Sr2Cu2GeSi (P4mm) was studied in DFT (PBEsol), where its ρ0λ within the basal plane equals 11.85 10⁻¹⁶ Ω m², its ρλ along the c-axis equals 87.11 10⁻¹⁶ Ω m², its Poisson's ratio (Hill) equals 0.231, its longitudinal wave velocity of the polycrystalline aggregate equals 4.188 km s⁻¹, its aggregate shear-wave velocity VS equals 2.476 km s⁻¹ and its elastic-constant Debye temperature TD equals 294.1 K.

tetragonal Zr4PdAg (P4/mmm, #123) was studied in DFT (PBEsol), where its ρ0λ within the basal plane equals 15.38 10⁻¹⁶ Ω m², its ρλ along the c-axis equals 25.31 10⁻¹⁶ Ω m², its Poisson's ratio (Hill) equals 0.329, its longitudinal wave velocity of the polycrystalline aggregate equals 4.838 km s⁻¹, its aggregate shear-wave velocity VS equals 2.443 km s⁻¹ and its elastic-constant Debye temperature TD equals 300.4 K.

Within DFT (PBEsol), tetragonal NaLaYAg (P4mm, #99) is found to have a ρ0λ within the basal plane of 15.90 10⁻¹⁶ Ω m², a ρλ along the c-axis of 26.07 10⁻¹⁶ Ω m², a Poisson's ratio (Hill) of 0.272, a longitudinal wave velocity of the polycrystalline aggregate of 2.894 km s⁻¹, an aggregate shear-wave velocity VS of 1.619 km s⁻¹ and an elastic-constant Debye temperature TD of 175.5 K.

Within optB88-vdW, tetragonal TiIn (P4/mmm, #123) (on the lattice of TiAl) is found to have a ρ0λ within the basal plane of 9.212 10⁻¹⁶ Ω m² and a ρλ along the c-axis of 15.17 10⁻¹⁶ Ω m².

tetragonal MoNi (P4/mmm, #123) (on the lattice of MoIr) was studied in r²SCAN+rVV10 (remark: doubtful: the cells may be in different spin or electronic states, so their differences needn't come from the stated change), where its ρ0λ within the basal plane equals 6.137 10⁻¹⁶ Ω m² and its ρλ along the c-axis equals 9.823 10⁻¹⁶ Ω m².

tetragonal Ca2Ir2AlSi (P4mm, #99) was studied in DFT (PBEsol), where its ρ0λ within the basal plane equals 19.35 10⁻¹⁶ Ω m², its ρλ along the c-axis equals 21.62 10⁻¹⁶ Ω m², its Poisson's ratio (Hill) equals 0.223, its longitudinal wave velocity of the polycrystalline aggregate equals 4.450 km s⁻¹, its aggregate shear-wave velocity VS equals 2.658 km s⁻¹ and its elastic-constant Debye temperature TD equals 320.9 K.

MoRuNi2 (I4/mmm) was studied in DFT (r2SCAN), where its ρ0λ within the basal plane equals 5.784 10⁻¹⁶ Ω m² and its ρλ along the c-axis equals 6.027 10⁻¹⁶ Ω m².

Within DFT (PBEsol), hexagonal HfAgIn (P6_3/mmc, #194) is found to have a ρ0λ within the basal plane of 23.70 10⁻¹⁶ Ω m², a ρλ along the c-axis of 5.104 10⁻¹⁶ Ω m², a Poisson's ratio (Hill) of 0.299, a longitudinal wave velocity of the polycrystalline aggregate of 4.050 km s⁻¹, an aggregate shear-wave velocity VS of 2.168 km s⁻¹ and an elastic-constant Debye temperature TD of 267.7 K.

Within optB86b-vdW, face-centered cubic Ag (+3% biaxial strain in the (111) plane, other dimensions held) is found to have a ρ0λ within the basal plane of 8.856 10⁻¹⁶ Ω m², a ρλ along the c-axis of 8.604 10⁻¹⁶ Ω m², an E_strain of 20.61 meV per atom and an average in-plane stress (σxx + σyy)/2 (tensile > 0) of 5.970 GPa.

Within DFT (PBEsol), rhombohedral Cu2AgB (R3m, #160) is found to have a ρ0λ within the basal plane of 8.609 10⁻¹⁶ Ω m², a ρλ along the c-axis of 13.45 10⁻¹⁶ Ω m², a Poisson's ratio (Hill) of 0.367, a longitudinal wave velocity of the polycrystalline aggregate of 4.811 km s⁻¹, an aggregate shear-wave velocity VS of 2.207 km s⁻¹ and an elastic-constant Debye temperature TD of 326.4 K.

Within DFT (PBEsol), Y2IrCuC (P4/mmm) is found to have a ρ0λ within the basal plane of 20.66 10⁻¹⁶ Ω m², a ρλ along the c-axis of 17.05 10⁻¹⁶ Ω m², a Poisson's ratio (Hill) of 0.285, a longitudinal wave velocity of the polycrystalline aggregate of 5.104 km s⁻¹, an aggregate shear-wave velocity VS of 2.800 km s⁻¹ and an elastic-constant Debye temperature TD of 353.0 K.

Within DFT (r2SCAN), rhombohedral Mo2CGe (R3m, #160) (on the lattice of V2CGe) is found to have a ρ0λ within the basal plane of 7.201 10⁻¹⁶ Ω m² and a ρλ along the c-axis of 10.09 10⁻¹⁶ Ω m².

rhombohedral ZrTaC (R3m, #160) (on the lattice of TiTaC) was studied in DFT (r2SCAN), where its ρ0λ within the basal plane equals 10.75 10⁻¹⁶ Ω m² and its ρλ along the c-axis equals 8.188 10⁻¹⁶ Ω m².

Within DFT (r2SCAN), rhombohedral Ti2AlN (R-3m, #166) is found to have a ρ0λ within the basal plane of 14.98 10⁻¹⁶ Ω m² and a ρλ along the c-axis of 14.84 10⁻¹⁶ Ω m².

L11 PtPd (R-3m) was studied in SOGGA, where its ρ0λ within the basal plane equals 3.981 10⁻¹⁶ Ω m² and its ρλ along the c-axis equals 4.266 10⁻¹⁶ Ω m².

Within DFT (PBEsol), rhombohedral CoPdGe2Si2 (R-3m, #166) is found to have a ρ0λ within the basal plane of 15.77 10⁻¹⁶ Ω m², a ρλ along the c-axis of 21.66 10⁻¹⁶ Ω m², a Poisson's ratio (Hill) of 0.393, a longitudinal wave velocity of the polycrystalline aggregate of 5.217 km s⁻¹, an aggregate shear-wave velocity VS of 2.194 km s⁻¹ and an elastic-constant Debye temperature TD of 299.3 K.

tetragonal PtPdZn (I4mm, #107) was studied in DFT (r2SCAN), where its ρ0λ within the basal plane equals 8.293 10⁻¹⁶ Ω m² and its ρλ along the c-axis equals 11.10 10⁻¹⁶ Ω m².

bcc Ta (-1.5% biaxial strain in the (111) plane, other dimensions held) was studied in optB86b-vdW, where its ρ0λ within the basal plane equals 4.068 10⁻¹⁶ Ω m², its ρλ along the c-axis equals 4.011 10⁻¹⁶ Ω m², its E_strain equals 11.69 meV per atom and its average in-plane stress (σxx + σyy)/2 (tensile > 0) equals -7.131 GPa.

tetragonal HfCuNi (I4mm, #107) was studied in DFT (r2SCAN), where its ρ0λ within the basal plane equals 12.88 10⁻¹⁶ Ω m² and its ρλ along the c-axis equals 17.54 10⁻¹⁶ Ω m².

Within DFT (PBEsol), tetragonal Mg2NbCu3 (P4/mmm, #123) is found to have a ρ0λ within the basal plane of 8.020 10⁻¹⁶ Ω m², a ρλ along the c-axis of 29.24 10⁻¹⁶ Ω m², a Poisson's ratio (Hill) of 0.308, a longitudinal wave velocity of the polycrystalline aggregate of 5.070 km s⁻¹, an aggregate shear-wave velocity VS of 2.670 km s⁻¹ and an elastic-constant Debye temperature TD of 362.3 K.

Within DFT (r2SCAN), tetragonal TiCoAgCu (P4mm, #99) (at 8 GPa) is found to have a ρ0λ within the basal plane of 10.13 10⁻¹⁶ Ω m² and a ρλ along the c-axis of 12.55 10⁻¹⁶ Ω m².

Within DFT (r2SCAN), tetragonal MgNi2In (P4/mmm, #123) is found to have a ρ0λ within the basal plane of 8.326 10⁻¹⁶ Ω m², a ρλ along the c-axis of 7.846 10⁻¹⁶ Ω m² and an energy difference ΔE with respect to the Fm-3m phase of 20.35 meV per atom.

Within DFT (PBEsol), tetragonal TiCd2Sn (P4/mmm, #123) (on the lattice of TiAu2Sn) is found to have a ρ0λ within the basal plane of 15.88 10⁻¹⁶ Ω m² and a ρλ along the c-axis of 18.31 10⁻¹⁶ Ω m².

Within DFT (PBEsol), tetragonal SrHfIr2Al (I-4m2, #119) is found to have a ρ0λ within the basal plane of 19.30 10⁻¹⁶ Ω m², a ρλ along the c-axis of 15.42 10⁻¹⁶ Ω m², a Poisson's ratio (Hill) of 0.349, a longitudinal wave velocity of the polycrystalline aggregate of 4.049 km s⁻¹, an aggregate shear-wave velocity VS of 1.948 km s⁻¹ and an elastic-constant Debye temperature TD of 238.8 K.

Within DFT (PBEsol), tetragonal LaLuP2 (P4/mmm, #123) is found to have a ρ0λ within the basal plane of 125.3 10⁻¹⁶ Ω m², a ρλ along the c-axis of 73.10 10⁻¹⁶ Ω m², a Poisson's ratio (Hill) of 0.231, a longitudinal wave velocity of the polycrystalline aggregate of 4.844 km s⁻¹, an aggregate shear-wave velocity VS of 2.863 km s⁻¹ and an elastic-constant Debye temperature TD of 329.0 K.

rhombohedral Au2PdSn (R3m, #160) (on the lattice of Au2CuSn) was studied in DFT (PBEsol), where its ρ0λ within the basal plane equals 9.832 10⁻¹⁶ Ω m² and its ρλ along the c-axis equals 9.481 10⁻¹⁶ Ω m².

Within vdW-DF2, hexagonal NbAl (P6_3/mmc, #194) is found to have a ρ0λ within the basal plane of 8.929 10⁻¹⁶ Ω m² and a ρλ along the c-axis of 19.30 10⁻¹⁶ Ω m².

rhombohedral Y2CuTe (R3m, #160) (on the lattice of Y2PdTe) was studied in DFT (r2SCAN), where its ρ0λ within the basal plane equals 20.58 10⁻¹⁶ Ω m² and its ρλ along the c-axis equals 17.64 10⁻¹⁶ Ω m².

Within DFT (r2SCAN), rhombohedral Sc2PC (R-3m, #166) (on the lattice of Sc2PO) is found to have a ρ0λ within the basal plane of 9.616 10⁻¹⁶ Ω m² and a ρλ along the c-axis of 10.88 10⁻¹⁶ Ω m².

tetragonal CaPdCuGa2 (I-4m2, #119) was studied in DFT (PBEsol), where its ρ0λ within the basal plane equals 9.833 10⁻¹⁶ Ω m², its ρλ along the c-axis equals 11.45 10⁻¹⁶ Ω m², its Poisson's ratio (Hill) equals 0.404, its longitudinal wave velocity of the polycrystalline aggregate equals 3.845 km s⁻¹, its aggregate shear-wave velocity VS equals 1.544 km s⁻¹ and its elastic-constant Debye temperature TD equals 198.6 K.

tetragonal YAuNiGe2 (I-4m2, #119) was studied in DFT (PBEsol), where its ρ0λ within the basal plane equals 16.43 10⁻¹⁶ Ω m², its ρλ along the c-axis equals 9.408 10⁻¹⁶ Ω m², its Poisson's ratio (Hill) equals 0.353, its longitudinal wave velocity of the polycrystalline aggregate equals 4.315 km s⁻¹, its aggregate shear-wave velocity VS equals 2.058 km s⁻¹ and its elastic-constant Debye temperature TD equals 265.9 K.

Within DFT (r2SCAN), rhombohedral BaPd2Sb (R-3m, #166) is found to have a ρ0λ within the basal plane of 12.33 10⁻¹⁶ Ω m² and a ρλ along the c-axis of 471.3 10⁻¹⁶ Ω m².